ordered NbSe1.5S0.5 (#156) was studied in optB86b-vdW, where its formation energy equals -0.9 eV/atom. Within r2SCAN+rVV10, BaPbBr4 (#141) is found to have a calculated band gap of 3.6 eV. Within PBE linear response, mean field, YMn2As2 (#164) (transition: Néel) is found to have a mean-field Néel temperature by linear response of 735 K. thortveitite-type cadmium pyroarsenate (#12) was studied in DFT (r2SCAN), where its net magnetic moment equals 0.0 μB/atom.